First-principles data

Formula & Symmetry & Theory & m$_e$* [m_e] \\
\hline
AgVS$_2$ & No. 12 & DFT (r2SCAN) & 4.40 \\
RhTl2LiCl6 & P-3m1 & r2SCAN+rVV10 & 1.50 \\
OsC$_3$O$_3$I$_2$ & No. 12 & r2SCAN+rVV10 & 3.70 \\
CsK$_2$Mg$_2$F$_7$ & No. 139 & DFT (r2SCAN) & 0.60 \\